Calculated properties

O on C's site in C (Fd-3m) (charge -1, 1 unpaired electron, no free-carrier scattering, 1e20 defects/cm³) was studied in r²SCAN + T-matrix and Boltzmann transport (remark: this method missed its lab check on dopants that give free carriers; leaves out scattering by the defect's spin or reorientation; rough, as its spin state depends on the k-points), where its κ_L (300 K, defect mass perturbation only) equals 1990 W m-1 K-1 and its κ_lat at 300 K with the defect modeled as a pure force-constant perturbation equals 727 W m-1 K-1. Within r²SCAN + T-matrix and Boltzmann transport, Ta_Al in B3 AlP (charge state 0, 2 unpaired spins, defect concentration 1e20 cm⁻³) (remark: this method missed its lab check; leaves out scattering by the defect's spin or reorientation) is found to have a phonon thermal conductivity at 300 K with mean free paths limited to 20 nm by boundary scattering of 10.9 W m-1 K-1, a phonon thermal conductivity at 300 K with mean free paths limited to 100 nm by boundary scattering of 20.3 W m-1 K-1 and a phonon thermal conductivity at 300 K with mean free paths limited to 1000 nm by boundary scattering of 29.0 W m-1 K-1. Within HSE06 (partly with r²SCAN force constants) + T-matrix and Boltzmann transport, S on As's site in zinc-blende InAs (F-43m) (charge +1, no free-carrier scattering) (remark: the same calculation in r2SCAN missed its lab check on dopants that give free carriers; the defect's scattering is probably a little low) is found to have a phononic thermal conductivity at 300 K with 1 × 10¹⁷ defects per cubic centimeter of 27.3 W m-1 K-1, a 300 K lattice thermal conductivity at a defect density of 1E18 cm-3 of 27.2 W m-1 K-1, a phonon thermal conductivity at 300 K and a defect density of 1 × 10¹⁹ cm⁻³ of 26.7 W m-1 K-1, a lattice thermal conductivity κ_L (300 K, 1e20 defects/cm³) of 23.1 W m-1 K-1 and a lattice thermal conductivity (LTC) with 1 × 10^21 defects/cm^3 at T = 300 K of 13.6 W m-1 K-1. Within HSE06 (partly with r²SCAN force constants) + T-matrix and Boltzmann transport, Er_Si in 4H-SiC (4H structure, k site of the Si sublattice, defect charge -1, 1e20 defects per cm³, phonon-carrier scattering excluded, isotropic average) (remark: the same calculation in r2SCAN missed its lab check on dopants that give free carriers; the defect's scattering is probably a little low; from a small supercell, whose images affect the defect strongly) is found to have a κ_lat at 300 K with the defect modeled as a pure force-constant perturbation of 215 W m-1 K-1. Within HSE06 (partly with r²SCAN force constants) + T-matrix and Boltzmann transport, P_O in wurtzite ZnO (direction-averaged, q = -1, n_def = 1e20 cm⁻³, carrier-phonon scattering not included) (remark: the same calculation in r2SCAN missed its lab check on dopants that give free carriers; the defect's scattering is probably a little low; the change in the bonds probably reaches beyond the atoms calculated) is found to have a phonon thermal conductivity at 300 K with mean free paths limited to 20 nm by boundary scattering of 9.20 W m-1 K-1, a phonon thermal conductivity at 300 K with mean free paths limited to 100 nm by boundary scattering of 16.6 W m-1 K-1 and a phonon thermal conductivity at 300 K with mean free paths limited to 1000 nm by boundary scattering of 26.4 W m-1 K-1. Rh_Ga in wurtzite GaN (charge +2, defect conc. 1E20 cm-3, w/o free-carrier scattering) was studied in PBEsol (partly with r²SCAN force constants) + T-matrix and Boltzmann transport (remark: the same calculation in r2SCAN missed its lab check on dopants that give free carriers; the defect's scattering is probably a little low; from a small supercell, whose images affect the defect strongly), where its lattice thermal conductivity perpendicular to the c axis at 300 K equals 125 W m-1 K-1 and its phonon thermal conductivity parallel to the c-axis at T = 300 K equals 116 W m-1 K-1. Na on Ga's site in alpha-Ga2O3 (R-3c) (charge -2, no free-carrier scattering, 1e20 defects/cm³, averaged over directions) was studied in PBEsol (partly with r²SCAN force constants) + T-matrix and Boltzmann transport (remark: the same calculation in r2SCAN missed its lab check on dopants that give free carriers; the defect's scattering is probably a little low), where its phonon thermal conductivity at 300 K with mean free paths limited to 20 nm by boundary scattering equals 5.35 W m-1 K-1, its phonon thermal conductivity at 300 K with mean free paths limited to 100 nm by boundary scattering equals 8.17 W m-1 K-1 and its phonon thermal conductivity at 300 K with mean free paths limited to 1000 nm by boundary scattering equals 12.0 W m-1 K-1. Within r²SCAN + T-matrix and Boltzmann transport, substitutional vanadium in diamond-cubic Ge (charge state -1, 2 unpaired electrons, free-carrier scattering neglected, defect concentration 1 × 10²⁰ cm⁻³) (remark: this method missed its lab check on dopants that give free carriers; leaves out scattering by the defect's spin or reorientation) is found to have a κ_L (300 K, defect mass perturbation only) of 58.6 W m-1 K-1 and a κ_lat at 300 K with the defect modeled as a pure force-constant perturbation of 38.9 W m-1 K-1.